First-principles data

formula & symmetry & functional & remark & calculated band gap E_g [eV] \\
\hline
Gd₇Sc₈OsO₁₆ & R3m & HSE06 & - & 0.36 \\
TiSnO₄ & Pmn2₁ & HSE06 & - & 3.50 \\
Rb₁₆K₇NaRh₈Cl₄₈ & P3̄m1 & HSEsol & - & 3.60 \\
Si₂H₂S₃ & P4̄2₁c & HSE06 & - & 4.24 \\
Cu₄Te₃Se & Pmn2₁ & HSE06 & - & 0.00 \\
LiNi3Ga & Pnma & r²SCAN & - & 0.00 \\
RbBiO₂ & C2/c & HSE06 & - & 3.05 \\
Li₃Mg₂SbO₆ & C2/m & r²SCAN+rVV10 & - & 4.68 \\
Sb(N₃)₃ & R3̄ & HSE06 & - & 3.66 \\
ZrSnSe₄ & Imm2 & HSE06 & - & 0.89 \\
Sr₂₃Ca₈HoO₃₂ & P4/mmm & r²SCAN0 & 4f levels left out & 0.00 \\
Cu₃VTe₂Se₂ & Cmm2 & HSE06 & - & 1.21 \\